Calculations on ordered CuAl0.5In0.5Br4 (space group C2) (superlattice with a 2 + 2 repeat) with PBEsol yield an electron band mass of 0.50 m_e.